DFT results

At the LAK on r²SCAN geometries level, an O atom (bonded to 1 In and 3 Zn; 3.78 Å from the defect) at an O vacancy (charge 0; the missing O was bonded to 2 In and 2 Zn; nearest metals Zn at 1.5 Å, Zn at 1.9 Å, In at 1.9 Å, In at 2.4 Å and Ga at 3.5 Å) in amorphous InGaZnO4 (cooled at 270 K/ps) (remark: such values missed their lab check; a learned potential made the glass) shows a ¹⁷O C_Q of 2.31 MHz.